Computed values

Task: estimate the MACE-MPA-0 (machine-learned potential) result for a neutral Cl vacancy (site 3 of 3) in CuFeCl3Br in P1 (24-atom cell, from the pure elements).
Answer: defect formation energy 1.81 eV

Q: What does DFT-HSE06 give for a neutral Al vacancy in PtCuAl in P-3m1 (36-atom cell, from the pure elements) (remark: doubtful: it includes the strain energy of another functional's geometry)?
A: The defect formation energy is 2.59 eV.

Q: What does r2SCAN+D3(BJ) give for a neutral K vacancy (6-fold site) in K3TcC4N4O2 in P-1 (28-atom cell, from the pure elements)?
A: The defect formation energy is 5.67 eV.

Task: estimate the r2SCAN+D3(BJ)-ATM result for a neutral phosphorus vacancy defect (Vac_P) in FrNa₂Cu₃P₂ in R-3m, rhombohedral (pure-element reservoirs, 32-atom supercell).
Answer: defect formation energy 3.29 eV

Q: What does OFR2 give for a neutral antimony vacancy defect (Vac_Sb) (next to 3 Pt and 1 Sb) in RhPt₃Sb₈ in R-3, rhombohedral (pure-element reservoirs, 24-atom supercell) (remark: doubtful: it includes the strain energy of another functional's geometry)?
A: The defect formation energy is 2.83 eV.

Q: What does DFT (LDA) give for a neutral Ar interstitial in RbMgBiCl6 in P312 (27-atom cell, from the pure elements) (remark: doubtful: it includes the strain energy of another functional's geometry)?
A: The defect formation energy is 0.21 eV.

Q: What does DFT (LDA) give for a neutral Al vacancy (site 3 of 4) in GaAl7N8 in Fmm2 (48-atom cell, from the pure elements) (remark: doubtful: it includes the strain energy of another functional's geometry)?
A: The defect formation energy is 8.38 eV.

Q: What does DFT-HSE06 give for a neutral indium-on-nickel antisite (In_Ni) (next to 8 In and 3 Ni) in Ni₅AgIn₉ in P31m, trigonal (pure-element reservoirs, 30-atom supercell) (remark: doubtful: it includes the strain energy of another functional's geometry)?
A: The defect formation energy is 1.80 eV.

Task: estimate the r2SCAN+D3(BJ) result for a neutral oxygen vacancy defect (Vac_O) (next to 1 Nb) in La₂NbO₅ in I4/m, tetragonal (pure-element reservoirs, 32-atom supercell) (remark: doubtful).
Answer: defect formation energy 4.94 eV

Task: estimate the DFT-PBEsol result for a neutral tungsten-on-molybdenum antisite (W_Mo) in ordered W₀.₅Mo₀.₅Al in P4mm, tetragonal (pure-element reservoirs, 32-atom supercell).
Answer: defect formation energy 0.26 eV

Task: estimate the DFT-PBEsol result for a neutral iridium vacancy defect (Va_Ir) in VIr₂Co in P4/mmm, tetragonal (pure-element reservoirs, 32-atom supercell).
Answer: defect formation energy 3.15 eV

Q: What does DFT-PBEsol give for a neutral iron-on-manganese antisite (Fe_Mn) in MnFe₂PtNi₂ in P4mm, tetragonal (pure-element reservoirs, 54-atom supercell) (remark: not the ground state)?
A: The defect formation energy is -0.14 eV.

Q: What does DFT-PBEsol give for a neutral copper-on-selenium antisite (Cu_Se) in KCuSe in P6₃/mmc, hexagonal (pure-element reservoirs, 24-atom supercell) (remark: doubtful)?
A: The defect formation energy is 4.23 eV.

Q: What does DFT-r2SCAN give for a neutral zirconium-on-palladium antisite (Zr_Pd) in Zr₄CoPd in P4/mcc, tetragonal (pure-element reservoirs, 24-atom supercell)?
A: The defect formation energy is 2.50 eV.

Task: estimate the vdW-DF-C09 result for a neutral zirconium-on-indium antisite (Zr_In) (12-fold site) in ZrIrIn₅ in P4/mmm, tetragonal (pure-element reservoirs, 28-atom supercell) (remark: doubtful: it includes the strain energy of another functional's geometry).
Answer: defect formation energy -0.42 eV

Q: What does DFT-r2SCAN give for a neutral chromium-on-cobalt antisite (Cr_Co) in CrCo₄ in C2/m, monoclinic (Co-rich environment, 30 atoms per supercell) (remark: doubtful: the cells may be in different spin or electronic states, so their differences needn't come from the stated change)?
A: The defect formation energy is -0.07 eV.

Q: What does r2SCAN+rVV10 give for a neutral lead vacancy defect (Vac_Pb) (site 2 of 4) in Mg₃Pb₅S₈ in Amm2, orthorhombic (pure-element reservoirs, 32-atom supercell) (remark: doubtful)?
A: The defect formation energy is 2.17 eV.

Task: estimate the DFT-PBEsol result for a neutral germanium vacancy defect (Vac_Ge) (site 5 of 13) in SnGe₁₃ in Cm, monoclinic (Ge-rich environment, 42 atoms per supercell) (remark: doubtful).
Answer: defect formation energy 2.23 eV

Task: estimate the DFT (LDA) result for a neutral chlorine interstitial (Clᵢ) in manganese tetrachloride (MnCl₄) in P2/c, monoclinic (Cl-rich environment, 30 atoms per supercell) (remark: doubtful: it includes the strain energy of another functional's geometry).
Answer: defect formation energy 0.24 eV

Q: What does DFT-PBEsol give for a neutral tin-on-tellurium antisite (Sn_Te) (next to 1 Sn and 2 Zr) in ZrSnTe₄ in Imma, orthorhombic (pure-element reservoirs, 24-atom supercell)?
A: The defect formation energy is 0.69 eV.

Q: What does DFT-r2SCAN give for a neutral copper-on-aluminum antisite (Cu_Al) in CuGaAl in P4/nmm, tetragonal (pure-element reservoirs, 24-atom supercell) (remark: doubtful)?
A: The defect formation energy is 0.86 eV.

Task: estimate the DFT-r2SCAN result for a neutral calcium vacancy defect (Vac_Ca) in Ca₃Sn in P6₃/m, hexagonal (Ca-rich environment, 24 atoms per supercell).
Answer: defect formation energy 0.50 eV

Q: What does TM give for a neutral Cu vacancy in Ca2Pt3Cu in R-3m (24-atom cell, from the pure elements) (remark: doubtful: it includes the strain energy of another functional's geometry)?
A: The defect formation energy is 1.51 eV.

Q: What does DFT-PBEsol give for a neutral Sn interstitial in PbTi2SnO6 in Amm2 (30-atom cell, from the pure elements)?
A: The defect formation energy is 5.10 eV.

Task: estimate the SevenNet-l3i5 (machine-learned potential) result for a neutral Ge vacancy (site 2 of 4) in Y3Fe2Ge7 in P2/m (24-atom cell, from the pure elements).
Answer: defect formation energy 2.04 eV

Task: estimate the r2SCAN-L result for a neutral arsenic vacancy defect (Vac_As) (site 3 of 3) in In₃GaP₂As₂ in P-4m2, tetragonal (pure-element reservoirs, 32-atom supercell) (remark: doubtful: it includes the strain energy of another functional's geometry).
Answer: defect formation energy 2.39 eV

Q: What does PET-OMat-S (machine-learned potential) give for a neutral Au vacancy in Sr2AuZn3 in Fmmm (36-atom cell, from the pure elements)?
A: The defect formation energy is 1.80 eV.

Task: estimate the DFT-HSE06 result for a neutral tantalum vacancy defect (Vac_Ta) (site 1 of 2) in HfTa₂TiO₈ in Cm, monoclinic (pure-element reservoirs, 36-atom supercell) (remark: doubtful: it includes the strain energy of another functional's geometry).
Answer: defect formation energy 1.28 eV

Q: What does DFT-PBEsol give for a neutral fluorine vacancy defect (Vac_F) (5-fold site) in Rb₃NaBe₂F₈ in P-3m1, trigonal (pure-element reservoirs, 28-atom supercell)?
A: The defect formation energy is 6.76 eV.

Task: estimate the DFT-r2SCAN result for a neutral antimony vacancy defect (Vac_Sb) (next to 1 Al and 3 In) in In₆AlAs₄Sb₃ in R3m, rhombohedral (pure-element reservoirs, 42-atom supercell) (remark: doubtful).
Answer: defect formation energy 2.34 eV

Task: estimate the DFT-r2SCAN result for a neutral gallium interstitial (Gaᵢ) in Y₁₀Ga₃Sb₃ in P-62m, hexagonal (pure-element reservoirs, 32-atom supercell).
Answer: defect formation energy -0.14 eV

Task: estimate the r2SCAN+D3(BJ) result for a neutral scandium-on-aluminum antisite (Sc_Al) (site 1 of 2) in Sc₂InAl₂N₅ in Imm2, orthorhombic (pure-element reservoirs, 50-atom supercell).
Answer: defect formation energy -1.53 eV